Simulation summary

ordered Hf0.5Ti0.5Rh3 (space group P4/mmm, #123) by r2SCAN -> density of states within about 0.2 eV of the Fermi energy 0.847 states/eV per atom
Cs2TiF2Br4 (space group C2/m, #12) by HSE06 -> calculated minimum direct band gap 2.760 eV, median energy of optical excitations 9.346 eV
Yb4Sb2O (space group I4/mmm) by r2SCAN -> volume 24.3 Å^3/atom
Hf2Zr2CrN5 (space group Immm, #71), alternating spin-up and spin-down (001) planes by r2SCAN -> magnetic moment 0.00 μB per atom
C10H10F4N2Pt (space group C2/m, #12) by rVV10 -> average electron effective mass 1.74 m_0
Ag2Cu2AlInGa2Se4Te4 (space group C2, #5) by HSE06 -> calculated minimum direct band gap 1.193 eV
Fe3Se (space group Cmcm, #63) by PBEsol -> magnetic moment 1.45 μB per atom
CrRh3 (space group Pmmn, #59) by r2SCAN -> density of states within about 0.2 eV of the Fermi energy 1.032 states/eV per atom